Task: estimate the vdW-DF-cx result for the FeB-type TiSi (110) surface (film thickness 9.5 Å).
Answer: density of states within about 0.2 eV of the Fermi level 0.569 states/eV per atom